- cubic Mg23Gd6C in #225: DFT-r2SCAN (remark: metallic, and in good metals electrons carry most of the heat) K/μ 1.58, longitudinal wave speed cL 4.73 km/s, vt 2.77 km/s, Debye-averaged speed of sound 3.07 km/s, ΘD 317 K, minimum phonon thermal conductivity 0.68 W/m·K
- tetragonal ordered CuTe0.5S0.5 in #115: DFT-r2SCAN imaginary part of the interband dielectric function at 3 eV 1.5, imaginary part of the interband dielectric function at 5 eV 6.7
- monoclinic TiCrCsF6 in #5: DFT-HSE06 calculated Eg 2.97 eV
- tetragonal WNb5Ta4 in #123: DFT-r2SCAN avg. Bader charge (Ta) -0.09 e, avg. Bader charge (Nb) 0.22 e, avg. Bader charge (W) -0.77 e